Nb6MoPd in I4/mmm, -1.5% biaxial strain in the (110) plane / MACE-MPA-0 (machine-learned potential) / E_strained − E_unstrained: 7.173 meV per atom / mean biaxial stress (tension positive): -4.450 GPa
CsLaS2 in #166, (11-20)-plane biaxial strain: +1.6% / DFT-PBEsol (remark: doubtful) / reciprocal of the direction-averaged inverse hole effective mass: 0.794 m_0